Computed values

We ran SCAN on neutral V_Br (site 2 of 2) in Tl2PdClBr3 (space group Amm2, orthorhombic) (28-atom cell) and found that its computed largest gap near EF is 0.732 eV and its computed energy gap between occupied and unoccupied states is 0.727 eV.
We ran HSE06 on calcium tungsten oxide (space group I41/amd, tetragonal) and found that its computed largest gap near EF is 6.119 eV and its computed energy gap between occupied and unoccupied states is 6.119 eV.
We ran N12 on neutral V_Co in L10 CoNi (32-atom cell, Co-rich) (remark: doubtful: it includes the strain energy of another functional's geometry) and found that its energy of formation is 1.7 eV.
When the (100) facet of ordered GaP0.8As0.2 (space group I-4m2, tetragonal) (7.8 Å film) is calculated with PBEsol, the E_vac − E_CBM is 4.2 eV.
When In_Ga in WNi6Ga (space group P4/mmm, tetragonal) (1 in 4) is calculated with HSE06, the substitution energy is 0.9 eV.
We ran HSE12 on the (11-20) facet of La2FeCoO6 (space group R-3, rhombohedral) (5.4 Å film) and found that its E_vac − E_CBM is 3.4 eV.
When BaUSi2O8 (space group Cmcm, orthorhombic) is calculated with DD-r2SCANH, the computed largest gap near EF is 6.516 eV and the computed energy gap between occupied and unoccupied states is 6.516 eV.
We ran PBEsol+DMFT on a neutral Mg-on-Co antisite in Mg2RuCoSb2 (space group C2/c) (24-atom cell) and found that its largest local d moment surviving at long times in the paramagnet is 0.363 μB and its highest instantaneous on-site magnetic moment of the d electrons is 1.390 μB.
We ran HSE06 on Li2TlAsI6 (space group R-3, rhombohedral) and found that its computed bandgap is 2.6 eV.
We ran PBEsol on CoRhNi2Cu3 (space group P21/m, monoclinic) and found that its mean interatomic distance between cobalt and its 12 nearest neighbouring atoms is 2.525 Å and its mean interatomic distance between rhodium and its 12 nearest neighbouring atoms is 2.534 Å.
When the (100) surface of CsSrCl3 (space group P4/mbm) (3.9 Å film) is calculated with MS1, the ionisation energy is 6.6 eV.
We ran PBEsol on neutral O_i in Ga3PSb2 (space group R3, rhombohedral) (24-atom cell, from the pure elements) and found that its energy of formation is -2.0 eV.
We ran r2SCAN+rVV10 on CrPO4F (space group C2/c) and found that its maximum local spin moment is 1.844 μB.
We ran MS0 on the (101) surface of Hf2TiRh3 (space group P4/mmm) (8.8 Å film) and found that its DOS near EF (about ±0.2 eV) is 0.841 states/eV per atom.
We ran MS-B86bl on the (001) surface of MgZrSb (space group I4/mmm) (7.4 Å film) and found that its DOS near EF (about ±0.2 eV) is 0.530 states/eV per atom.
When Mn_Si (site 4 of 5) in Sn7Si5 (space group Pm, monoclinic) (1 in 10) is calculated with SCAN+rVV10 (remark: doubtful: the moment doesn't fit the electron count, so bands are partly filled on this k-mesh), the computed energy gap between occupied and unoccupied states is 0.000 eV.
We ran r2SCAN+SOC on neutral V_C (next to 6 Zr) in ScZrSnC (space group P-3m1, trigonal) (32-atom cell, from the pure elements) (remark: doubtful: it includes the strain energy of another functional's geometry) and found that its energy of formation is 3.4 eV.
When the (100) facet of HfTi2Si2 (space group P4/mbm, tetragonal) (6.9 Å film) is calculated with HSE12s, the DOS near EF (about ±0.2 eV) is 0.910 states/eV per atom.
When Nb_V (10-fold site) in VNi (space group Pnma, orthorhombic) (1 in 16) is calculated with PBEsol, the DOS near EF (about ±0.4 eV) is 1.026 states/eV per atom.
We ran r2SCAN on the (11-20) facet of potassium hexafluoroiridate(V) (space group R-3m, rhombohedral) (11.4 Å film) (remark: doubtful: the gap is so narrow that the bands may be crossed or inverted) and found that its computed bandgap is 0.1 eV.
We ran HSEsol+SOC on VMo4 (space group C2/m, monoclinic) and found that its DOS near EF (about ±0.2 eV) is 0.407 states/eV per atom.
As measured, Cu2CdGeS4 (orthorhombic, Pmn21) has a band gap of 2.05 eV. We ran HSE12s on stannite copper cadmium germanium sulfide and found that its computed minimum direct band gap is 1.848 eV.
When Mo substituting for W (next to 6 S) in NbW3S6Se2 (space group Imm2) (1 in 6) is calculated with rVV10, the substitution energy is -0.2 eV.
We ran LDA on In_Ga in NiGa4Al (space group I4/mcm, tetragonal) (1 in 16) (remark: doubtful: it includes the strain energy of another functional's geometry) and found that its substitution energy is 0.4 eV.
We ran optB88-vdW on the (001) surface of Li3Ba2NbN4 (space group C2/c) (4.8 Å film) and found that its E_vac − E_CBM is 1.4 eV.
When a neutral C vacancy in Ti3NbC2N2 (space group Cmmm) (32-atom cell, from the pure elements) is calculated with r2SCAN+SOC (remark: doubtful: it includes the strain energy of another functional's geometry), the energy of formation is 0.8 eV.
We ran r2SCAN on neutral V_Te in Cu2MoTe4 (space group I-4, tetragonal) (35-atom cell, from the pure elements) (remark: doubtful: it includes the strain energy of another functional's geometry) and found that its energy of formation is 2.7 eV.
We ran HISS on gadolinium pyrogermanate (space group P1, triclinic) and found that its computed largest gap near EF is 6.469 eV, its computed energy gap between occupied and unoccupied states is 6.469 eV and its maximum local spin moment is 6.938 μB.
We ran r2SCAN on B_Al in 2H delafossite silver aluminum oxide (1 in 8) (remark: doubtful) and found that its substitution energy is 4.3 eV.
When Ti substituting for Nb in Ta2NbMo5 (space group I4/mmm) (1 in 4) is calculated with r2SCAN, the DOS near EF (about ±0.4 eV) is 0.599 states/eV per atom.
We ran MACE-MPA-0 (machine-learned potential) on the (110) facet of Ti4PdS8 (space group I-4m2, tetragonal) (9.9 Å film) and found that its surface energy γ is 0.3 J/m².
We ran PBEsol on neutral V_Ru (site 3 of 3) in CrRu5Si4 (space group P4/mmm, tetragonal) (40-atom cell) (remark: not the ground state; doubtful: the cells may differ in a second way, such as a distortion that only some of them made, so their differences needn't come from the stated change) and found that its DOS near EF (about ±0.4 eV) is 0.418 states/eV per atom, its net μ_spin per cell is 0.000 μB and its maximum local spin moment is 0.000 μB.